Relaxed structures from a DFT study of these cases:
- MoCl5 adsorbed on a full inhibitor layer of acetone (bound by acetone → C3H5O* + ½ H2; 4.7 per nm²) on bare W(110)
- the reaction MoCl5 → MoCl4* + Cl* at a full inhibitor layer of acetone (bound by acetone → C3H5O* + ½ H2; 4.7 per nm²) on bare W(110)
- the reaction [C3H5O]* + MoCl5 → Cl* + [C3H5O]MoCl4 at a full inhibitor layer of acetone (bound by acetone → C3H5O* + ½ H2; 4.7 per nm²) on bare W(110)
- MoCl5 adsorbed on a full inhibitor layer of acetone (bound by acetone → C3H5O* + ½ H2; 4.7 per nm²), less one molecule per cell, on bare W(110)
- the reaction MoCl5 → MoCl4* + Cl* at a full inhibitor layer of acetone (bound by acetone → C3H5O* + ½ H2; 4.7 per nm²), less one molecule per cell, on bare W(110)

They can include metastable forms and reference structures, such as a clean host or a free molecule. Learned potentials proposed many of the starting structures, and made any amorphous part.

A slab (C21Cl5H35MoO7W84, net moment 1.8 μB), relaxed in r2SCAN+rVV10 with the first 42 atoms held:
153
Lattice="12.9382 0 0 -5.9863 11.47 0 0 0 27.5" pbc="T T F"
W 3.862 0.273 6
W 11.586 0.819 6
W 6.373 1.365 6
W 1.159 1.912 6
W 8.883 2.458 6
W 3.669 3.004 6
W -1.545 3.55 6
W 6.179 4.096 6
W 0.965 4.643 6
W 8.69 5.189 6
W 3.476 5.735 6
W -1.738 6.281 6
W 5.986 6.827 6
W 0.772 7.374 6
W 8.497 7.92 6
W 3.283 8.466 6
W -1.931 9.012 6
W 5.793 9.558 6
W 0.579 10.104 6
W -4.635 10.651 6
W 3.09 11.197 6
W 0 0 8.235
W 7.724 0.546 8.235
W 2.51 1.092 8.235
W 10.235 1.639 8.235
W 5.021 2.185 8.235
W -0.193 2.731 8.235
W 7.531 3.277 8.235
W 2.317 3.823 8.235
W 10.042 4.37 8.235
W 4.828 4.916 8.235
W -0.386 5.462 8.235
W 7.338 6.008 8.235
W 2.124 6.554 8.235
W -3.09 7.101 8.235
W 4.635 7.647 8.235
W -0.579 8.193 8.235
W 7.145 8.739 8.235
W 1.931 9.285 8.235
W -3.283 9.832 8.235
W 4.441 10.378 8.235
W -0.772 10.924 8.235
W -1.923 9.016 10.434
W 3.849 0.275 10.473
W 11.567 0.825 10.466
W 6.362 1.362 10.452
W 1.167 1.926 10.47
W 8.879 2.469 10.508
W 3.642 3.005 10.462
W -1.537 3.537 10.487
W 6.196 4.106 10.469
W 0.959 4.661 10.511
W 8.688 5.194 10.471
W 3.463 5.725 10.474
W -1.736 6.269 10.501
W 5.981 6.849 10.454
W 0.756 7.37 10.465
W 8.492 7.912 10.481
W 3.283 8.446 10.48
W 5.807 9.539 10.458
W 0.582 10.116 10.467
W -4.627 10.661 10.464
W 3.115 11.208 10.488
W 5.052 2.1 12.595
W -0.155 2.75 12.617
W 4.849 4.919 12.555
W -3.096 7.21 12.625
W -0.547 8.223 12.616
W 1.982 9.289 12.59
W -3.208 9.819 12.603
W -5.937 11.429 12.595
W 7.784 0.576 12.681
W 2.541 1.063 12.692
W 7.432 3.27 12.669
W 2.352 3.765 12.718
W 10.06 4.321 12.75
W -0.472 5.447 12.738
W 7.292 6.052 12.724
W 4.65 7.617 12.682
W 7.111 8.784 12.671
W 4.458 10.32 12.67
W -0.639 10.878 12.704
W 10.247 1.663 12.809
W 2.159 6.529 12.787
O 8.342 4.547 14.093
O 6.453 0.018 14.342
O 3.781 4.296 14.261
O -3.408 11.158 14.287
O 9.085 0.777 14.357
O 11.623 2.204 14.376
C 8.526 6.858 14.525
Cl 0.298 7.01 14.549
C 3.146 9.83 14.512
C 7.268 10.347 14.531
C 1.253 0.001 14.626
C 6.122 2.399 14.561
C -1.603 4.58 14.608
C 3.466 6.685 14.615
H 2.014 9.787 14.617
C 5.555 1.043 14.665
C 10.758 3.238 14.748
C 2.945 5.32 14.703
H 4.586 6.742 14.711
H -3.279 6.785 14.654
H 7.772 9.372 14.711
H -0.504 4.481 14.764
C 7.753 5.661 14.782
C 3.774 11.096 14.79
H 7.167 2.424 14.906
H 5.519 3.112 15.118
H 3.556 9.052 15.148
H 8.196 7.675 15.155
H 6.414 10.445 15.187
H -1.992 5.295 15.331
H 3.005 7.331 15.363
H 1.821 1.828 15.589
H 1.541 4.035 15.718
C 1.184 0.961 15.778
H -1.673 11.194 15.833
C 4.77 0.709 15.898
H 0.17 1.324 15.926
H 9.195 2.26 15.924
H 6.196 4.703 15.923
C 2.198 4.883 15.924
C 9.966 3.02 16.009
C 7.015 5.406 16.05
H 11.192 0.581 16.108
H 3.995 1.451 16.081
C 4.447 11.273 16.117
H 9.523 3.96 16.328
H -3.734 9.661 16.289
H 1.62 5.684 16.372
H 6.591 6.355 16.387
H 4.886 10.333 16.453
H 1.531 0.476 16.697
H 5.462 0.709 16.749
H 2.933 4.561 16.671
H 10.662 2.727 16.8
H 7.681 5.057 16.846
O -1.612 8.083 16.794
H 9.672 0.077 16.856
H -4.24 8.268 17.277
C -3.686 9.208 17.283
C -2.251 8.959 17.579
Cl -0.46 4.823 17.843
Cl 1.201 7.74 17.821
H -4.13 9.888 18.008
Mo -1.054 6.987 18.368
Cl 9.651 6.196 18.636
C -1.567 9.489 18.629
H -0.484 9.481 18.648
H -2.092 10.028 19.405
Cl -0.617 7.204 20.589

A molecule (C3Cl4H5MoO, net moment 1 μB), relaxed in r2SCAN+rVV10:
14
C3Cl4H5MoO
C 0.252 0.799 0.687
C -0.751 0.324 -0.233
C -2.199 0.196 0.034
O -0.246 -0.111 -1.3
H 0.05 0.73 1.751
H 0.681 1.752 0.382
H -2.735 -0.11 -0.861
H -2.601 1.123 0.444
H -2.317 -0.574 0.804
Mo 1.651 -0.601 -0.326
Cl 1.81 -1.934 -2.148
Cl 2.634 1.202 -1.393
Cl 0.527 -2.251 0.898
Cl 3.245 -0.546 1.261

A slab (C18Cl5H30MoO6W84, net moment 1.5 μB), relaxed in r2SCAN+rVV10 with the first 42 atoms held:
144
Lattice="12.9382 0 0 -5.9863 11.47 0 0 0 27.5" pbc="T T F"
W 3.862 0.273 6
W 11.586 0.819 6
W 6.373 1.365 6
W 1.159 1.912 6
W 8.883 2.458 6
W 3.669 3.004 6
W -1.545 3.55 6
W 6.179 4.096 6
W 0.965 4.643 6
W 8.69 5.189 6
W 3.476 5.735 6
W -1.738 6.281 6
W 5.986 6.827 6
W 0.772 7.374 6
W 8.497 7.92 6
W 3.283 8.466 6
W -1.931 9.012 6
W 5.793 9.558 6
W 0.579 10.104 6
W -4.635 10.651 6
W 3.09 11.197 6
W 0 0 8.235
W 7.724 0.546 8.235
W 2.51 1.092 8.235
W 10.235 1.639 8.235
W 5.021 2.185 8.235
W -0.193 2.731 8.235
W 7.531 3.277 8.235
W 2.317 3.823 8.235
W 10.042 4.37 8.235
W 4.828 4.916 8.235
W -0.386 5.462 8.235
W 7.338 6.008 8.235
W 2.124 6.554 8.235
W -3.09 7.101 8.235
W 4.635 7.647 8.235
W -0.579 8.193 8.235
W 7.145 8.739 8.235
W 1.931 9.285 8.235
W -3.283 9.832 8.235
W 4.441 10.378 8.235
W -0.772 10.924 8.235
W 6.379 1.369 10.441
W 0.769 7.368 10.443
W -1.949 8.994 10.446
W 5.808 9.543 10.45
W 3.861 0.277 10.484
W 11.56 0.826 10.461
W 1.165 1.924 10.464
W 8.888 2.465 10.472
W 3.654 2.998 10.47
W -1.545 3.538 10.501
W 6.2 4.112 10.465
W 0.967 4.653 10.493
W 8.696 5.218 10.468
W 3.475 5.722 10.473
W -1.73 6.281 10.506
W 5.987 6.84 10.482
W 8.484 7.899 10.507
W 3.279 8.453 10.468
W 0.572 10.113 10.467
W -4.635 10.656 10.475
W 3.11 11.21 10.471
W -0.157 2.711 12.624
W 7.558 3.366 12.574
W 4.838 4.905 12.563
W 1.952 9.319 12.602
W -3.241 9.82 12.642
W 4.436 10.347 12.647
W -0.739 10.831 12.626
W -5.964 11.432 12.591
W 7.735 0.561 12.659
W 2.552 1.076 12.699
W 5.057 2.126 12.661
W 2.358 3.766 12.7
W 10.082 4.337 12.666
W -0.411 5.431 12.685
W 2.151 6.539 12.719
W 4.622 7.651 12.653
W -0.587 8.223 12.671
W 7.097 8.77 12.674
W 10.184 1.663 12.826
W -3.139 7.178 12.771
W 7.254 6.059 12.896
O 6.128 0.631 14.069
O 3.701 4.367 14.28
O -3.423 11.236 14.289
O 8.974 0.829 14.386
O 11.538 2.161 14.36
C 6.27 2.945 14.476
C -1.501 4.529 14.524
Cl 0.335 6.926 14.543
C 3.158 9.889 14.484
C 7.297 10.338 14.533
C 1.245 0.013 14.649
H 7.391 2.863 14.619
C 3.422 6.752 14.577
H 2.017 9.851 14.604
C 5.52 1.738 14.742
C 10.715 3.26 14.676
H -0.418 4.288 14.672
C 2.909 5.405 14.737
H 4.541 6.805 14.67
H 7.843 9.377 14.725
O 7.03 5.911 14.812
C 3.726 11.179 14.777
H 5.898 3.803 15.022
Cl -3.378 6.971 15.148
H 3.576 9.127 15.135
H 6.443 10.414 15.194
H -1.794 5.276 15.254
H 2.975 7.439 15.294
Mo -1.505 8.503 15.313
H 5.975 8.227 15.482
H 1.822 1.814 15.637
C 1.134 0.981 15.79
H 1.548 4.126 15.825
H 4.14 0.578 15.901
H 0.127 1.381 15.87
H 9.213 2.321 15.946
C 9.906 3.156 15.94
C 4.791 1.444 16
C 2.185 4.998 15.99
C 6.696 6.326 16.049
H 11.138 0.688 16.089
H 9.348 4.084 16.055
C 4.415 11.36 16.097
Cl 0.273 9.838 16.171
H 4.193 2.32 16.262
C 6.152 7.527 16.288
H 1.586 5.794 16.428
H 4.885 10.431 16.419
Cl -2.995 9.717 16.645
H 1.406 0.474 16.721
H 2.95 4.717 16.723
H 9.636 0.137 16.841
H 5.496 1.243 16.814
H 10.582 3.064 16.799
H 6.728 4.349 16.909
C 7.05 5.366 17.14
Cl -1.086 7.078 17.235
H 8.135 5.349 17.272
H 5.914 7.822 17.3
H 6.601 5.676 18.082

A slab (C18Cl5H30MoO6W84, net moment 1.5 μB), relaxed in r2SCAN+rVV10 with the first 42 atoms held:
144
Lattice="12.9382 0 0 -5.9863 11.47 0 0 0 27.5" pbc="T T F"
W 3.862 0.273 6
W 11.586 0.819 6
W 6.373 1.365 6
W 1.159 1.912 6
W 8.883 2.458 6
W 3.669 3.004 6
W -1.545 3.55 6
W 6.179 4.096 6
W 0.965 4.643 6
W 8.69 5.189 6
W 3.476 5.735 6
W -1.738 6.281 6
W 5.986 6.827 6
W 0.772 7.374 6
W 8.497 7.92 6
W 3.283 8.466 6
W -1.931 9.012 6
W 5.793 9.558 6
W 0.579 10.104 6
W -4.635 10.651 6
W 3.09 11.197 6
W 0 0 8.235
W 7.724 0.546 8.235
W 2.51 1.092 8.235
W 10.235 1.639 8.235
W 5.021 2.185 8.235
W -0.193 2.731 8.235
W 7.531 3.277 8.235
W 2.317 3.823 8.235
W 10.042 4.37 8.235
W 4.828 4.916 8.235
W -0.386 5.462 8.235
W 7.338 6.008 8.235
W 2.124 6.554 8.235
W -3.09 7.101 8.235
W 4.635 7.647 8.235
W -0.579 8.193 8.235
W 7.145 8.739 8.235
W 1.931 9.285 8.235
W -3.283 9.832 8.235
W 4.441 10.378 8.235
W -0.772 10.924 8.235
W 0.766 7.369 10.448
W 3.854 0.269 10.479
W 11.563 0.824 10.46
W 6.368 1.364 10.453
W 1.165 1.924 10.465
W 8.882 2.458 10.472
W 3.646 3.004 10.453
W -1.545 3.537 10.498
W 6.206 4.118 10.46
W 0.962 4.653 10.492
W 8.696 5.215 10.472
W 3.474 5.726 10.467
W -1.732 6.281 10.508
W 5.991 6.843 10.476
W 8.487 7.898 10.508
W 3.281 8.452 10.466
W -1.941 9 10.458
W 5.808 9.541 10.45
W 0.568 10.113 10.477
W -4.632 10.653 10.477
W 3.109 11.208 10.477
W 4.839 4.923 12.545
W 5.026 2.142 12.574
W -0.152 2.71 12.63
W 7.536 3.32 12.582
W 1.96 9.293 12.597
W -3.22 9.815 12.644
W -5.96 11.431 12.588
W 7.751 0.55 12.674
W 2.558 1.072 12.689
W 2.353 3.77 12.701
W 10.074 4.322 12.661
W -0.417 5.426 12.68
W 2.163 6.532 12.722
W 4.627 7.644 12.656
W -0.593 8.23 12.691
W 7.102 8.755 12.671
W 4.445 10.334 12.65
W -0.681 10.857 12.691
W 10.209 1.664 12.814
W -3.146 7.172 12.771
W 7.248 6.025 12.891
O 6.333 0.319 14.269
O 3.742 4.334 14.27
O -3.428 11.23 14.279
O 9.031 0.805 14.366
O 11.541 2.157 14.365
C 6.266 2.712 14.443
C -1.515 4.523 14.517
Cl 0.34 6.893 14.539
C 3.151 9.863 14.489
C 7.299 10.315 14.521
H 7.381 2.715 14.611
C 3.425 6.722 14.583
H 2.012 9.822 14.61
C 5.609 1.448 14.686
C 10.711 3.252 14.68
H -0.431 4.29 14.667
C 2.927 5.36 14.722
H 4.537 6.813 14.709
H 7.858 9.352 14.679
C -4.748 11.46 14.652
O 6.94 5.774 14.795
C 3.747 11.14 14.779
H 5.819 3.53 14.992
Cl -3.459 6.926 15.132
H 3.573 9.093 15.128
H -1.811 5.27 15.247
H 6.446 10.373 15.185
H 2.946 7.391 15.297
Mo -1.535 8.4 15.353
H 1.795 1.798 15.636
H 6.374 8.194 15.63
C 1.128 0.949 15.798
H 1.561 4.067 15.791
H 4.171 0.36 15.867
C 4.796 1.248 15.921
H 0.115 1.328 15.901
H 9.202 2.318 15.948
C 9.909 3.143 15.949
C 2.197 4.938 15.969
C 6.546 6.133 16.031
H 11.152 0.647 16.095
H 4.165 2.124 16.081
H 9.374 4.083 16.089
C 4.428 11.32 16.102
Cl 0.268 9.614 16.299
H 1.595 5.729 16.411
C 6.282 7.404 16.36
H 4.893 10.39 16.429
Cl -3.029 9.641 16.65
H 1.43 0.444 16.72
H 2.955 4.647 16.706
H 9.646 0.102 16.842
H 5.465 1.131 16.781
H 10.592 3.022 16.798
H 5.551 4.394 16.806
H 7.306 4.347 16.941
C 6.437 5.004 17.007
Cl -1.185 6.889 17.216
H 5.999 7.656 17.372
H 6.36 5.388 18.023

A slab (C18Cl5H30MoO6W84, net moment 1.5 μB), relaxed in r2SCAN+rVV10 with the first 42 atoms held:
144
Lattice="12.9382 0 0 -5.9863 11.47 0 0 0 27.5" pbc="T T F"
W 3.862 0.273 6
W 11.586 0.819 6
W 6.373 1.365 6
W 1.159 1.912 6
W 8.883 2.458 6
W 3.669 3.004 6
W -1.545 3.55 6
W 6.179 4.096 6
W 0.965 4.643 6
W 8.69 5.189 6
W 3.476 5.735 6
W -1.738 6.281 6
W 5.986 6.827 6
W 0.772 7.374 6
W 8.497 7.92 6
W 3.283 8.466 6
W -1.931 9.012 6
W 5.793 9.558 6
W 0.579 10.104 6
W -4.635 10.651 6
W 3.09 11.197 6
W 0 0 8.235
W 7.724 0.546 8.235
W 2.51 1.092 8.235
W 10.235 1.639 8.235
W 5.021 2.185 8.235
W -0.193 2.731 8.235
W 7.531 3.277 8.235
W 2.317 3.823 8.235
W 10.042 4.37 8.235
W 4.828 4.916 8.235
W -0.386 5.462 8.235
W 7.338 6.008 8.235
W 2.124 6.554 8.235
W -3.09 7.101 8.235
W 4.635 7.647 8.235
W -0.579 8.193 8.235
W 7.145 8.739 8.235
W 1.931 9.285 8.235
W -3.283 9.832 8.235
W 4.441 10.378 8.235
W -0.772 10.924 8.235
W 6.38 1.366 10.44
W -1.94 8.998 10.434
W 3.867 0.275 10.496
W 11.563 0.827 10.474
W 1.167 1.918 10.469
W 8.891 2.466 10.47
W 3.646 2.992 10.474
W -1.542 3.542 10.502
W 6.194 4.112 10.461
W 0.97 4.656 10.504
W 8.691 5.221 10.456
W 3.48 5.719 10.463
W -1.73 6.278 10.496
W 5.987 6.84 10.481
W 0.762 7.372 10.453
W 8.485 7.899 10.504
W 3.276 8.452 10.478
W 5.807 9.548 10.456
W 0.578 10.116 10.468
W -4.638 10.666 10.465
W 3.113 11.21 10.474
W -0.156 2.727 12.62
W 7.557 3.38 12.563
W 10.053 4.368 12.64
W 4.826 4.907 12.553
W 4.615 7.666 12.649
W -0.558 8.195 12.629
W 1.957 9.348 12.617
W -3.236 9.792 12.631
W -0.73 10.823 12.642
W -5.933 11.426 12.615
W 7.729 0.575 12.663
W 2.548 1.04 12.741
W 5.058 2.139 12.658
W 2.351 3.754 12.701
W -0.417 5.436 12.716
W 2.155 6.537 12.74
W 7.083 8.778 12.66
W 4.421 10.363 12.667
W 10.193 1.674 12.828
W -3.154 7.186 12.761
W 7.232 6.07 12.907
O 6.093 0.725 14.04
O 3.693 4.37 14.275
O 8.959 0.877 14.39
O 11.515 2.278 14.379
C 6.269 3.015 14.441
Cl 0.458 7.003 14.442
O -3.319 11.09 14.372
C -1.619 4.658 14.523
C 3.141 9.938 14.523
C 7.302 10.355 14.549
H 7.391 2.91 14.59
H -0.508 4.481 14.63
C 3.456 6.764 14.576
C -4.664 11.46 14.634
C 5.501 1.831 14.736
C 10.684 3.361 14.705
C 2.909 5.425 14.715
H 4.571 6.786 14.66
H 2.009 9.924 14.651
O 6.861 5.863 14.818
H 7.767 9.377 14.802
C 3.735 11.234 14.774
H 5.919 3.886 14.976
Cl -3.71 7.185 15.095
H -1.934 5.423 15.229
Mo -2.169 9.053 15.166
H 3.571 9.179 15.169
H 6.452 10.505 15.203
H 3.034 7.452 15.306
H 5.954 8.243 15.515
H 1.927 1.822 15.567
C 1.217 1.007 15.734
H 0.218 1.438 15.751
H 1.528 4.155 15.783
H 9.179 2.376 15.936
H 4.046 0.814 15.96
C 4.759 1.631 16.007
C 9.855 3.225 15.951
C 2.162 5.028 15.96
Cl -0.223 10.174 15.952
H 11.159 0.761 16.065
H 9.278 4.141 16.067
C 6.557 6.292 16.058
C 4.433 11.434 16.089
H 4.228 2.564 16.209
C 6.092 7.524 16.312
H 1.554 5.828 16.376
H 4.905 10.509 16.42
H 1.443 0.537 16.695
H 2.91 4.751 16.712
Cl -1.252 7.369 16.706
H 9.662 0.223 16.837
H 5.446 1.431 16.835
H 10.519 3.134 16.819
H 6.463 4.315 16.926
C 6.854 5.31 17.147
Cl -3.41 9.733 17.073
H 7.936 5.218 17.27
H 5.885 7.825 17.329
H 6.436 5.652 18.092

A slab (C18Cl5H30MoO6W84, net moment 1.5 μB), relaxed in r2SCAN+rVV10 with the first 42 atoms held:
144
Lattice="12.9382 0 0 -5.9863 11.47 0 0 0 27.5" pbc="T T F"
W 3.862 0.273 6
W 11.586 0.819 6
W 6.373 1.365 6
W 1.159 1.912 6
W 8.883 2.458 6
W 3.669 3.004 6
W -1.545 3.55 6
W 6.179 4.096 6
W 0.965 4.643 6
W 8.69 5.189 6
W 3.476 5.735 6
W -1.738 6.281 6
W 5.986 6.827 6
W 0.772 7.374 6
W 8.497 7.92 6
W 3.283 8.466 6
W -1.931 9.012 6
W 5.793 9.558 6
W 0.579 10.104 6
W -4.635 10.651 6
W 3.09 11.197 6
W 0 0 8.235
W 7.724 0.546 8.235
W 2.51 1.092 8.235
W 10.235 1.639 8.235
W 5.021 2.185 8.235
W -0.193 2.731 8.235
W 7.531 3.277 8.235
W 2.317 3.823 8.235
W 10.042 4.37 8.235
W 4.828 4.916 8.235
W -0.386 5.462 8.235
W 7.338 6.008 8.235
W 2.124 6.554 8.235
W -3.09 7.101 8.235
W 4.635 7.647 8.235
W -0.579 8.193 8.235
W 7.145 8.739 8.235
W 1.931 9.285 8.235
W -3.283 9.832 8.235
W 4.441 10.378 8.235
W -0.772 10.924 8.235
W 6.381 1.367 10.438
W -1.94 8.997 10.434
W 3.866 0.276 10.495
W 11.563 0.827 10.472
W 1.167 1.919 10.469
W 8.891 2.465 10.47
W 3.648 2.994 10.475
W -1.542 3.542 10.502
W 6.194 4.113 10.462
W 0.971 4.656 10.506
W 8.691 5.221 10.454
W 3.481 5.719 10.464
W -1.729 6.278 10.496
W 5.988 6.84 10.485
W 0.762 7.372 10.453
W 8.484 7.899 10.502
W 3.275 8.452 10.478
W 5.807 9.549 10.455
W 0.578 10.115 10.468
W -4.637 10.667 10.463
W 3.114 11.209 10.473
W -0.157 2.728 12.624
W 7.558 3.378 12.563
W 10.048 4.367 12.638
W 4.825 4.908 12.559
W 4.615 7.671 12.648
W -0.559 8.195 12.632
W 1.957 9.35 12.617
W -3.237 9.789 12.629
W -0.733 10.826 12.638
W -5.934 11.432 12.607
W 7.729 0.573 12.66
W 2.551 1.041 12.739
W 5.06 2.139 12.657
W 2.353 3.752 12.701
W -0.415 5.436 12.717
W 2.156 6.542 12.746
W 7.082 8.781 12.657
W 4.418 10.366 12.667
W 10.195 1.668 12.828
W -3.158 7.182 12.753
W 7.232 6.074 12.912
O 6.095 0.711 14.04
O 3.694 4.382 14.278
O 8.954 0.888 14.392
O 11.505 2.289 14.381
C 6.277 2.996 14.441
Cl 0.457 7.002 14.444
O -3.33 11.091 14.37
C -1.622 4.668 14.516
C 3.14 9.95 14.526
C 7.291 10.361 14.539
H 7.398 2.887 14.588
H -0.508 4.488 14.613
C 3.46 6.782 14.582
C -4.674 11.463 14.631
C 5.505 1.817 14.734
C 10.681 3.376 14.71
C 2.918 5.441 14.723
H 4.573 6.834 14.671
H 2.009 9.932 14.654
O 6.762 5.826 14.808
H 7.763 9.383 14.782
C 3.731 11.248 14.776
H 5.933 3.868 14.975
Cl 9.159 7.154 15.077
H -1.929 5.439 15.22
Mo -2.216 9.024 15.152
H 3.575 9.192 15.172
H 6.442 10.504 15.197
H 3.023 7.469 15.304
H 1.918 1.823 15.565
H 6.164 8.268 15.601
C 1.209 1.008 15.733
H 0.21 1.439 15.752
H 1.524 4.178 15.784
H 4.047 0.797 15.95
H 9.158 2.418 15.94
Cl -0.276 10.148 15.936
C 4.753 1.62 15.999
C 9.86 3.246 15.962
C 2.168 5.043 15.966
H 11.156 0.775 16.065
H 9.318 4.181 16.106
C 6.445 6.225 16.052
C 4.43 11.449 16.09
H 4.21 2.549 16.189
H 1.57 5.846 16.389
C 6.159 7.499 16.359
H 4.9 10.524 16.423
H 1.437 0.536 16.692
H 2.913 4.751 16.716
Cl -1.304 7.338 16.679
H 9.658 0.241 16.837
H 5.433 1.432 16.836
H 10.531 3.114 16.82
H 5.591 4.46 16.938
H 7.348 4.529 17.005
C 6.442 5.133 17.078
Cl -3.462 9.697 17.059
H 5.94 7.775 17.381
H 6.379 5.556 18.079
